Simulation summary

*OH → *H + *O on Ir(211), O precoverage 9.1 atoms/nm², 1.09 nm² surface supercell; RPBE//rev-vdW-DF2 (remark: the layer rearranges into a lower form than its reference; the layer rearranges into a higher form than its reference, and a lower one may exist; the layer has a lower arrangement that the search missed; the search may have missed a lower arrangement of the layer); reverse barrier height, E_b,rev, from products at infinite separation on the surface: 0.61 eV
Si3H8* → SiH3SiH2SiH2* + H* on the Ni-terminated (100) surface of δ-Ni2Si (b < a < c setting) with 2.9 PF3/nm² preadsorbed, 1.05 nm² surface supercell; rev-vdW-DF2 (remark: this method missed its lab check on clean surfaces' barriers; the layer rearranges into a higher form than its reference, and a lower one may exist; an adsorbate has partly split); reverse barrier height, E_b,rev, from products at infinite separation on the surface: 0.36 eV
O2* dissociation to 2 O* on Rh(111) pre-covered with 9.9 O atoms/nm², 1.01 nm² surface supercell; RPBE//rev-vdW-DF2 (remark: the layer rearranges into a higher form than its reference, and a lower one may exist; the search may have missed a lower arrangement of the layer); reverse barrier height, E_b,rev, from products at infinite separation on the surface: 1.88 eV
reaction N2H4* → 2 NH2* on Ru(0001) precovered with 3.1 Me-amd per nm², 1.59 nm² cell, Me-amd: N,N'-dimethylacetamidinate; RPBE//rev-vdW-DF2; reverse barrier height, E_b,rev, from products at infinite separation on the surface: 2.71 eV
H2(ads) → 2 H(ads) on Mo(321) covered with 3.6 N(CH3)2 nm⁻², 1.11 nm² surface supercell; RPBE//rev-vdW-DF2; reverse barrier height, E_b,rev, from products at infinite separation on the surface: 1.35 eV; TS energy vs. gas-phase reactant: 0.00 eV; coverage-induced shift of the transition-state energy from its clean-surface value, both relative to the gas phase: 0.24 eV
SiH3CH3* dissociation to SiH2CH3* + H* over Si-precovered, Si-terminated Mo3Si(110) (8.9 adatoms/nm²), 1.35 nm² surface supercell; RPBE//rev-vdW-DF2 (remark: the barrier may be too low, as DFT didn't follow the whole path); reverse barrier height, E_b,rev, from products at infinite separation on the surface: 1.55 eV; TS energy vs. gas-phase reactant: 0.82 eV
reaction Si2H6* → SiH3SiH2* + H* on Si-terminated TaSi2(10-12) precovered with 7.9 CH3 per nm², 1.53 nm² surface supercell; rev-vdW-DF2 (remark: this method missed its lab check on clean surfaces' barriers; the surface itself rearranges; the layer rearranges into a higher form than its reference, and a lower one may exist; an adsorbed state may be short-lived; the layer has a lower arrangement that the search missed; the barrier may be too low, as DFT didn't follow the whole path); reverse barrier height, E_b,rev, from products at infinite separation on the surface: 1.43 eV
dissociation of adsorbed CoCl2 into adsorbed CoCl and Cl on Co/Si-terminated CoSi(100) with 15.4 preadsorbed H atoms per nm², 1.17 nm² surface supercell; RPBE//rev-vdW-DF2 (remark: the program warned about an electronic state; the barrier may be too high, as the path starts above the reactants' lowest state); reverse barrier height, E_b,rev, from products at infinite separation on the surface: 0.55 eV
splitting of surface-bound SiH2Cl2 into adsorbed SiHCl2 and one hydrogen adatom on the silicon-terminated (111) face of NiSi2 precovered with 15.6 nickel atoms per square nanometer, 1.15 nm² surface supercell; rev-vdW-DF2 (remark: this method missed its lab check on clean surfaces' barriers; the top lies below the separated reactants or products); reverse barrier height, E_b,rev, from products at infinite separation on the surface: -0.03 eV; TS energy vs. gas-phase reactant: -1.76 eV
SiH4* dissociation to SiH3* + H* over Si-precovered, Si-terminated NbSi2(10-12) (13.7 adatoms/nm²), 1.53 nm² surface supercell; RPBE//rev-vdW-DF2 (remark: the layer has a lower arrangement that the search missed); reverse barrier height, E_b,rev, from products at infinite separation on the surface: 1.65 eV; TS energy vs. gas-phase reactant: 0.94 eV
the reaction Si2Cl6* → 2 SiCl3* on Si-terminated C54-TiSi2(111) precovered with 8.8 Si per nm², 1.36 nm² cell; RPBE//rev-vdW-DF2 (remark: DFT didn't follow the whole path); reverse barrier height, E_b,rev, from products at infinite separation on the surface: 2.55 eV; TS energy vs. gas-phase reactant: 2.05 eV
reaction SiH3CH3* → CH3* + SiH3* on Ni/Si-terminated NiSi(111) precovered with 1.9 Me-amd per nm², 1.54 nm² cell, Me-amd: N,N'-dimethylacetamidinate; rev-vdW-DF2 (remark: this method missed its lab check on clean surfaces' barriers; the layer rearranges into a higher form than its reference, and a lower one may exist; the barrier may be too high, as the path starts above the reactants' lowest state; the search may have missed a lower arrangement of the layer; only an estimate, as no saddle converged); reverse barrier height, E_b,rev, from products at infinite separation on the surface: 2.43 eV
surface reaction Si2H6* → SiH3SiH2* + H* on the (110) face of CsCl-type RuSi with mixed Ru–Si termination and 3.1 preadsorbed PF3 per nm², 0.97 nm² surface supercell; RPBE//rev-vdW-DF2 (remark: an adsorbate has partly split); reverse barrier height, E_b,rev, from products at infinite separation on the surface: 0.88 eV
Rh(CO)2* dissociation to Rh(CO)* and CO* on Al–Rh-terminated RhAl(110) with an adlayer of 11.9 Al atoms nm⁻², 1.01 nm² surface supercell; r2SCAN+rVV10//rev-vdW-DF2 (remark: the same calculation in rev-vdW-DF2 missed its lab check on clean surfaces' barriers; the surface itself rearranges; the barrier may be too high, as the path starts above the reactants' lowest state); reverse barrier height, E_b,rev, from products at infinite separation on the surface: 1.21 eV
surface reaction AlH(CH3)2(ad) → AlH(CH3)(ad) + CH3(ad) on Al-terminated Al3Ta(110) after deposition of 17.2 Al atoms/nm², 1.4 nm² surface supercell; rev-vdW-DF2 (remark: this method missed its lab check on clean surfaces' barriers; the surface itself rearranges; the barrier may be too high, as the path starts above the reactants' lowest state); reverse barrier height, E_b,rev, from products at infinite separation on the surface: 0.19 eV
reaction dmap* → CH3N(CH3)CH2C(CH3)O* + H* on Al/Ni-terminated NiAl(110) precovered with 6.4 O per nm², 0.94 nm² cell, dmap: 1-dimethylamino-2-propoxide; rev-vdW-DF2 (remark: this method missed its lab check on clean surfaces' barriers; the surface itself rearranges; the layer rearranges into a higher form than its reference, and a lower one may exist; the barrier may be too high, as the path starts above the reactants' lowest state; the search may have missed a lower arrangement of the layer); reverse barrier height, E_b,rev, from products at infinite separation on the surface: 0.68 eV